Calculations on As1 In2 P1 [P3m1] (ε_[0001] = -0.5%, uniaxial) with PBEsol yield an energy relative to the unstrained cell of 0.216 meV/atom and a uniaxial stress, positive in tension of -0.518 GPa. Calculations on Fe1 Mn1 Ni9 Pt1 [P4mm] (strained +3.6% in shear between [110] and [001]) with PET-OMat-S (machine-learned potential) yield an energy relative to the unstrained cell of 5.676 meV/atom and a shear stress of 4.421 GPa. Calculations on Mo1 Se4 W1 [Pmma] (biaxially strained by -1% in the (100) plane) with PBE+D3(BJ) yield an energy relative to the unstrained cell of 3.089 meV/atom and a mean in-plane stress, positive in tension of -2.360 GPa. Calculations on Ge1 O8 Si1 Sn2 [Cmm2] (-3.6% equibiaxial strain in (010), other strain components zero) with rigid-ion Morse (force field) yield an energy relative to the unstrained cell of 59.41 meV/atom and a mean in-plane stress, positive in tension of -28.01 GPa. Calculations on In5GaN6 [P3m1] (+1% uniaxial strain along [0001], other dimensions held) with PBE yield an energy relative to the unstrained cell of 0.979 meV/atom and a uniaxial stress, positive in tension of 2.272 GPa. Calculations on Hf1 O4 Sn1 [P-421m] (ε_[110] = -3%, uniaxial) with SevenNet-0 (machine-learned potential) yield an energy relative to the unstrained cell of 11.84 meV/atom and a uniaxial stress, positive in tension of -10.14 GPa. Calculations on SnGeO4 [Pmn21] (+4.5% uniaxial strain along [100]) with MACE-MPA-0+D3(BJ) (machine-learned potential) yield an energy relative to the unstrained cell of 17.82 meV/atom and a uniaxial stress, positive in tension of 11.39 GPa. With MACE-MPA-0 (machine-learned potential), we obtain for a sheet of InS (+1.5% uniaxial strain in its plane, at right angles to a shortest lattice vector, other dimensions held) an energy relative to the unstrained cell of 1.577 meV/atom and a uniaxial stress, positive in tension of 0.984 N/m.